Simulation summary

tetragonal Cs2TlSbO4 (I-4)
functional: r2SCAN+rVV10 shifted to the HSE06 gap
refractive index at long wavelengths: 1.90
electronic permittivity: 3.62
refractive index at 589 nm: 1.97
birefringence at long wavelengths: 0.050
birefringence at 589 nm: 0.057
Abbe number: 15

C3H6KNO5 (P21/c)
functional: r2SCAN+rVV10 shifted to the HSE06 gap
refractive index at long wavelengths: 1.57
electronic permittivity: 2.48
refractive index at 589 nm: 1.59
birefringence at long wavelengths: 0.078
birefringence at 589 nm: 0.080
Abbe number: 56

orthorhombic SrAlO(BO3) (Pccn)
functional: r2SCAN shifted to the HSE06 gap
refractive index at long wavelengths: 1.58
electronic permittivity: 2.51
refractive index at 589 nm: 1.60
birefringence at long wavelengths: 0.040
birefringence at 589 nm: 0.041
Abbe number: 69

orthorhombic TlCuZrSeS2 (Cmcm)
functional: r2SCAN shifted to the HSE06 gap
refractive index at long wavelengths: 3.00
electronic permittivity: 9.03
refractive index at 589 nm: 3.53
birefringence at long wavelengths: 0.322
birefringence at 589 nm: 0.981
onset of direct absorption at 1 per μm: 1.40 eV

triclinic Li2Mg2MnFe(PO4)4 (P1)
functional: r2SCAN+U shifted to the HSE06 gap
refractive index at long wavelengths: 1.72
electronic permittivity: 2.95
refractive index at 589 nm: 1.75
birefringence at long wavelengths: 0.075
birefringence at 589 nm: 0.090
Abbe number: 28

monoclinic C6H8O5 (P2/c)
functional: r2SCAN+rVV10 shifted to the HSE06 gap
refractive index at long wavelengths: 1.75
electronic permittivity: 3.08
refractive index at 589 nm: 1.80
birefringence at long wavelengths: 0.337
birefringence at 589 nm: 0.383
Abbe number: 23

cubic NaAg3HfSe4 (P-43m)
functional: r2SCAN+rVV10 shifted to the HSE06 gap
refractive index at long wavelengths: 2.34
electronic permittivity: 5.50
refractive index at 589 nm: 2.51
onset of direct absorption at 1 per μm: 2.65 eV
calculated onset above band gap: 0.51 eV
onset of direct absorption at 10 per μm: 3.78 eV

orthorhombic NaMoO(P2O7) (P212121)
functional: r2SCAN+U shifted to the HSE06 gap
refractive index at long wavelengths: 1.77
electronic permittivity: 3.13
refractive index at 589 nm: 1.81
birefringence at long wavelengths: 0.099
birefringence at 589 nm: 0.106
Abbe number: 27

monoclinic CH4LaNaO7P2 (P21/c)
functional: r2SCAN+rVV10 shifted to the HSE06 gap
refractive index at long wavelengths: 1.67
electronic permittivity: 2.78
refractive index at 589 nm: 1.68
birefringence at long wavelengths: 0.030
birefringence at 589 nm: 0.032
Abbe number: 68

trigonal MnScInBr6 (P312)
functional: r2SCAN+U+rVV10 shifted to the HSE06 gap
refractive index at long wavelengths: 2.02
electronic permittivity: 4.10
refractive index at 589 nm: 2.12
birefringence at long wavelengths: 0.015
birefringence at 589 nm: 0.027
Abbe number: 12

triclinic C17H19N (P-1)
functional: r2SCAN+rVV10 shifted to the HSE06 gap
refractive index at long wavelengths: 1.73
electronic permittivity: 3.00
refractive index at 589 nm: 1.77
birefringence at long wavelengths: 0.185
birefringence at 589 nm: 0.204
Abbe number: 30

KLiSeO3·2H2O (P1)
functional: r2SCAN shifted to the HSE06 gap
refractive index at long wavelengths: 1.57
electronic permittivity: 2.47
refractive index at 589 nm: 1.59
birefringence at long wavelengths: 0.071
birefringence at 589 nm: 0.077
Abbe number: 47

BePH (C2/m)
functional: r2SCAN+rVV10 shifted to the HSE06 gap
refractive index at long wavelengths: 2.47
electronic permittivity: 6.12
refractive index at 589 nm: 2.69
birefringence at long wavelengths: 0.219
birefringence at 589 nm: 0.373
onset of direct absorption at 1 per μm: 2.34 eV

alpha-Li2ZnGeS4
functional: r2SCAN shifted to the HSE06 gap
refractive index at long wavelengths: 2.15
electronic permittivity: 4.63
refractive index at 589 nm: 2.23
birefringence at long wavelengths: 0.019
birefringence at 589 nm: 0.027
Abbe number: 21

rhombohedral NdSI (R-3m)
functional: r2SCAN+rVV10 shifted to the HSE06 gap
refractive index at long wavelengths: 2.25
electronic permittivity: 5.05
refractive index at 589 nm: 2.35
birefringence at long wavelengths: 0.054
birefringence at 589 nm: 0.067
Abbe number: 16

tetragonal Cs4WF10 (I4)
functional: r2SCAN shifted to the HSE06 gap
refractive index at long wavelengths: 1.50
electronic permittivity: 2.24
refractive index at 589 nm: 1.51
birefringence at long wavelengths: 0.014
birefringence at 589 nm: 0.015
Abbe number: 59

triclinic Fe3(SO4)2(OH)5·2H2O (P1)
functional: r2SCAN+U+rVV10 shifted to the HSE06 gap
refractive index at long wavelengths: 1.77
electronic permittivity: 3.12
refractive index at 589 nm: 1.81
birefringence at long wavelengths: 0.057
birefringence at 589 nm: 0.071
Abbe number: 23
experiment: Fe6S4O21(H2O)9 (borgstroemite, R-3m): refractive index 1.816 (at 589 nm, single tabulated value)

monoclinic Sr2CaUP4 (P2/m)
functional: r2SCAN+rVV10 shifted to the HSE06 gap
refractive index at long wavelengths: 3.24
electronic permittivity: 10.5
refractive index at 589 nm: 3.70
birefringence at long wavelengths: 0.350
birefringence at 589 nm: 0.801
onset of direct absorption at 1 per μm: 1.07 eV

monoclinic NO2F (P21/c)
functional: r2SCAN+rVV10 shifted to the HSE06 gap
refractive index at long wavelengths: 1.57
electronic permittivity: 2.46
refractive index at 589 nm: 1.59
birefringence at long wavelengths: 0.224
birefringence at 589 nm: 0.236
Abbe number: 43

monoclinic Ba2RuF8 (C2/m)
functional: r2SCAN shifted to the HSE06 gap
refractive index at long wavelengths: 1.54
electronic permittivity: 2.37
refractive index at 589 nm: 1.55
birefringence at long wavelengths: 0.059
birefringence at 589 nm: 0.064
Abbe number: 53

trigonal LaCrTiO6 (P-31c)
functional: r2SCAN+U shifted to the HSE06 gap
refractive index at long wavelengths: 2.40
electronic permittivity: 5.76
refractive index at 589 nm: 2.94
birefringence at long wavelengths: 0.092
birefringence at 589 nm: 0.268
onset of direct absorption at 1 per μm: 2.01 eV

CsKPb2Cl6 (R3)
functional: r2SCAN shifted to the HSE06 gap + spin-orbit coupling
refractive index at long wavelengths: 1.92
electronic permittivity: 3.68
refractive index at 589 nm: 2.03
birefringence at long wavelengths: 0.026
birefringence at 589 nm: 0.031
onset of direct absorption at 1 per μm: 2.46 eV

monoclinic SrMgI4 (P2/m)
functional: r2SCAN shifted to the HSE06 gap + spin-orbit coupling
refractive index at long wavelengths: 1.97
electronic permittivity: 3.89
refractive index at 589 nm: 2.03
birefringence at long wavelengths: 0.038
birefringence at 589 nm: 0.045
Abbe number: 22

triclinic C16H24B2P2 (P-1)
functional: r2SCAN+rVV10 shifted to the HSE06 gap
refractive index at long wavelengths: 1.76
electronic permittivity: 3.09
refractive index at 589 nm: 1.79
birefringence at long wavelengths: 0.258
birefringence at 589 nm: 0.288
Abbe number: 29

monoclinic Na2Au2ThTe4 (C2/m)
functional: r2SCAN shifted to the HSE06 gap + spin-orbit coupling
refractive index at long wavelengths: 3.17
electronic permittivity: 10.1
refractive index at 589 nm: 3.67
birefringence at long wavelengths: 0.221
birefringence at 589 nm: 0.167
onset of direct absorption at 1 per μm: 1.05 eV

Na3Er3TeS8 (R-3m)
functional: r2SCAN shifted to the HSE06 gap
refractive index at long wavelengths: 2.52
electronic permittivity: 6.35
refractive index at 589 nm: 2.81
birefringence at long wavelengths: 0.262
birefringence at 589 nm: 0.428
onset of direct absorption at 1 per μm: 2.66 eV

monoclinic Cs2La2US6 (C2/m)
functional: r2SCAN+rVV10 shifted to the HSE06 gap
refractive index at long wavelengths: 2.01
electronic permittivity: 4.05
refractive index at 589 nm: 2.08
birefringence at long wavelengths: 0.126
birefringence at 589 nm: 0.149
onset of direct absorption at 1 per μm: 3.50 eV

tetragonal LaTaS4 (I41/amd)
functional: r2SCAN+rVV10 shifted to the HSE06 gap
refractive index at long wavelengths: 2.44
electronic permittivity: 5.96
refractive index at 589 nm: 2.64
birefringence at long wavelengths: 0.188
birefringence at 589 nm: 0.229
onset of direct absorption at 1 per μm: 2.98 eV

monoclinic Ba3Sb4Se9 (P21/c)
functional: r2SCAN+rVV10 shifted to the HSE06 gap
refractive index at long wavelengths: 3.06
electronic permittivity: 9.36
refractive index at 589 nm: 4.14
birefringence at long wavelengths: 0.314
birefringence at 589 nm: 1.332
onset of direct absorption at 1 per μm: 1.51 eV

monoclinic CsThSe2Cl (P21/m)
functional: r2SCAN+rVV10 shifted to the HSE06 gap
refractive index at long wavelengths: 2.09
electronic permittivity: 4.39
refractive index at 589 nm: 2.21
birefringence at long wavelengths: 0.230
birefringence at 589 nm: 0.300
Abbe number: 13

monoclinic NdSe2 (P21/c)
functional: r2SCAN+rVV10 shifted to the HSE06 gap
refractive index at long wavelengths: 3.44
electronic permittivity: 11.9
refractive index at 589 nm: 4.37
birefringence at long wavelengths: 1.006
birefringence at 589 nm: 1.847
onset of direct absorption at 1 per μm: 1.77 eV

triclinic Na2CeCuF8 (P-1)
functional: r2SCAN shifted to the HSE06 gap
refractive index at long wavelengths: 1.57
electronic permittivity: 2.47
refractive index at 589 nm: 1.61
birefringence at long wavelengths: 0.128
birefringence at 589 nm: 0.169
Abbe number: 18